Computed values

| Compound | Symmetry | Theory | Remark | Result |
|---|---|---|---|---|
| ordered Zr₁.₅Ti₀.₅As | #31 | r2SCAN | the magnetic order is undecided | largest atomic moment 0.61 μB; magnetisation 0.00 T; size of the spin polarisation at Fermi level 0.0 %; lead of parallel spins over the best other order -1.8 meV per magnetic atom |
| KSb₂F₇ | #12 | r2SCAN | - | energy of formation -2.60 eV/atom |
| Cs2RbAuGe4 | Pmmn | r2SCAN with spin-orbit coupling | - | spin splitting at the valence edge in r2SCAN 0.000 meV; Rashba coefficient of the valence edge in r2SCAN 0.00 eV Å; spin splitting at the conduction edge in r2SCAN 0.000 meV; Rashba coefficient of the conduction edge in r2SCAN 0.00 eV Å; valley splitting of the valence edge in r2SCAN 0.000 meV |
| Ni₄Cu₃LaO₁₂ | #204 | r2SCAN | - | energy of formation -1.29 eV/atom |
| TiCsBr₃ | #194 | r2SCAN+U+rVV10 | the magnetic order is undecided | largest atomic moment 1.66 μB; magnetisation 0.00 T; lead of parallel spins over the best other order 0.0 meV per magnetic atom |
| NiK₄O₄ | #2 | r2SCAN | - | density 2.83 g/cm³; energy above competing phases 13 meV/atom; cohesive energy 3.46 eV/atom |
| AlHTe | #98 | r2SCAN | - | volume 29.6 Å³/atom |
| Be₃CaO₄ | #40 | r2SCAN | - | shear modulus 65 GPa; Young's modulus 168 GPa |
| PdCsCl₃ | #221 | r2SCAN+rVV10 | - | largest atomic moment 0.74 μB; magnetisation 0.00 T; lead of parallel spins over the best other order -55 meV per magnetic atom |
| PtCuBe2 | P21 | r2SCAN | - | energy of formation -0.41 eV/atom |
| AgLi₆Cl₈ | #225 | r2SCAN | - | largest atomic moment 0.37 μB; magnetisation 0.04 T; size of the spin polarisation at Fermi level 100 %; lead of parallel spins over the best other order 14 meV per magnetic atom |
| IrLi₄O₄ | #47 | r2SCAN | - | largest atomic moment 0.88 μB; magnetisation 0.00 T; lead of parallel spins over the best other order -125 meV per magnetic atom |
| Cs₂P₄O₁₁ | #5 | DD-r2SCANH with spin-orbit coupling | - | excess of the least direct gap over the band gap by DD-r2SCANH 0.00 eV |
| Zr₆H₇ | #160 | r2SCAN | - | volume 12.5 Å³/atom |
| TcMnSr₂O₅ | #46 | r2SCAN+U | - | density 5.38 g/cm³; energy above competing phases 38 meV/atom |
| Ga₂MnCaSi | #129 | r2SCAN | - | energy of formation -0.45 eV/atom |